- gas-phase protonolysis TS for Nb(NH2)F4 + NH3 → Nb(NH2)2F3 + HF, singlet path: ωB97X-D3(BJ) Nb···F separation in the bond undergoing cleavage 3.22 Å, Mayer bond order for the Nb-F bond being cleaved 0.11, H···N separation in the bond undergoing cleavage 1.72 Å, Mayer bond order for the H-N bond being cleaved 0.10, Nb-N distance (forming bond) 2.02 Å, BO_Mayer(Nb–N) of the forming bond 0.91